* CaSe2O5 (calcium diselenite) (No. 15), neutral Cu interstitial (Cu(i)), 32-site supercell, all Δμ = 0 relative to the elemental phases: DFT (r2SCAN) energy of formation 1.65 eV
* GaAl5As4Sb2 (No. 156), neutral Sb-on-As antisite defect (Sb(As)) (site 3 of 4), 48-site supercell, all Δμ = 0 relative to the elemental phases: DFT (LDA) (remark: doubtful: it includes the strain energy of another functional's geometry) energy of formation 0.64 eV
* intermetallic Nb12Al3Sn (No. 47), neutral Al monovacancy (V(Al)) (site 1 of 2), 32-site supercell, all Δμ = 0 relative to the elemental phases: PET-OMat-S (machine-learned potential) energy of formation 3.62 eV
* Zr2N (P-3m1), neutral C interstitial, 27-atom cell, N-rich: r2SCAN+SOC (remark: doubtful: it includes the strain energy of another functional's geometry) energy of formation -2.16 eV